[hybrid DFT (HSE06)] monoclinic HfO2 [P21/c], interstitial Cu, charge 0, spin 1/2, about C1 symmetry, nucleus: Hf with 7 O at 2.08 to 2.30 Å and 1 Cu at 2.57 Å, 2.57 Å from the atom with the most spin (remark: hardly checked against measurements for such a metal; this charge is never the stable one; the orbital term is left out, and may be large; the isotropic part lacks core polarization): Hf-177 isotropic HFCC = 25.3 MHz, dipolar ¹⁷⁷Hf hyperfine coupling constant T (A∥ = a_iso + 2T) = 8.07 MHz